Computed values

DFT-HSE06 run on ordered Ga0.4Al0.6N (C2/m), (010) surface plane, 8.2 Å slab finished: average nearest-neighbour interatomic distance = 2.018 Å, z_max − z_min of the slab's atomic positions = 6.239 Å, closest atom–atom distance = 1.987 Å
DFT (LDA) run on Ti2CrRh (P4/mmm) finished: volume = 13.4 Å^3/atom
PET-OMAD-S (machine-learned potential) run on Sc2CS (R-3m), neutral carbon vacancy defect, 28-atom supercell, elemental reference states finished: E_form = 1.05 eV
DFT-PBEsol run on FeTi2O5 (Cmcm), N substituting for O (next to 1 Fe and 3 Ti), 1 in 30 finished: total magnetic moment per cell = 25 μB, largest single-site spin moment (m_max) = 3.501 μB
DFT-HSE06 run on In6AlP5Sb2 (R3m), sulfur at the phosphorus position (site 2 of 5), 20% S doping (remark: doubtful: the k-mesh, or the interpolation on it, may be too coarse) finished: total magnetic moment per cell = 0.465 μB, largest single-site spin moment (m_max) = 0.105 μB
DFT-r2SCAN run on Zr5C3N2 (C2/m), molybdenum at the zirconium position (site 3 of 3), 1 out of 15 finished: substitution energy E_sub = 2.98 eV
DFT-r2SCAN run on Al8C3N4 (R-3m), indium at the aluminum position (next to 1 N), 1 out of 24 finished: substitution energy E_sub = 2.95 eV
DFT-r2SCAN run on Sr3GeO (Pnma), (100) surface plane, 3.5 Å slab finished: valence band maximum below the vacuum level = 2.53 eV